Calculated properties

- bare molybdenum(110), inhibitor layer of ethanol (bound by EtOH → C2H5O* + ½ H2), in-plane cell area 1.54 nm²: rev-vdW-DF2//r²SCAN+rVV10 (remark: r2SCAN+rVV10 missed its lab check on layers' densities and losses) reaction energy per added molecule (from 5.2 to 5.9 per nm²) -0.61 eV, reaction energy per added molecule (from 5.9 to 6.5 per nm²) -0.30 eV
- the reaction CH3CH2CH* → CH3CH2C* + H* on Al-terminated Al3Ta(110): harmonic transition-state theory on rev-vdW-DF2 (remark: this method missed its lab check on barriers) log10 of the forward rate constant in s⁻¹ (200 °C) 5.3, log10 of the forward rate constant in s⁻¹ (300 °C) 6.7, log10 of the forward rate constant in s⁻¹ (400 °C) 7.6, log10 of the backward rate constant in s⁻¹ (300 °C, per site at unit coverages) 10.5
- the gas-phase dissociative ionization e⁻ + Si(NH2)(NMe2)3 → Si(NMe2)3⁺ + NH2 + 2 e⁻: ωB97M-V//ωB97X-D3(BJ) (remark: not checked against measurements) thermochemical threshold energy at 0 K 9.61 eV
- beta-N4Si3, Ga at the Si position, charge state -1, free-carrier scattering neglected, defect concentration 1 × 10²⁰ cm⁻³, directionally averaged: HSE06 (partly with r²SCAN force constants) + T-matrix and Boltzmann transport (remark: the same calculation in r2SCAN missed its lab check on dopants that give free carriers; the defect's scattering is probably a little low; this method makes the pure crystal's conductivity far too high) lattice thermal conductivity at 300 K (free paths limited by boundaries to 20 nm) 18.0 W/(m K), lattice thermal conductivity at 300 K (free paths limited by boundaries to 100 nm) 34.0 W/(m K), lattice thermal conductivity at 300 K (free paths limited by boundaries to 1000 nm) 59.0 W/(m K)
- the gas-phase dissociation MoCl2(OH)⁺ → MoCl2 + OH⁺: ωB97M-V//ωB97X-D3(BJ) (remark: not checked against measurements) dissociation energy at 0 K 8.71 eV
- w-Zn0.67Mg0.33O with 4.17% Hf and 4.17% compensating vacancies on the cation sublattice, zero pressure, one Zn28Mg16Hf2O48 SQS: r²SCAN+rVV10 (remark: this method missed its lab check) optical permittivity perpendicular to c 3.58, optical permittivity along c 3.68
- Mn–Nb pair (neutral atoms, isolated), vs. Ecm, classical scattering on the repulsive part of V(r), lowest state found: scalar-relativistic ωB97M-V (remark: not checked against measurements) momentum-transfer cross section (at 100 eV) 3.48 Å², momentum-transfer cross section (at 300 eV) 2.30 Å², momentum-transfer cross section (at 1000 eV) 1.34 Å², momentum-transfer cross section (at 3000 eV) 0.695 Å²
- one K atom on a free-standing 1H-MoS2 sheet with an O impurity on one S site of the upper surface, at its adsorption site for approach from above: r²SCAN+rVV10 (remark: the spin state depends on the k-mesh) Hirshfeld moment of K 0.00 μB, net spin moment 1 μB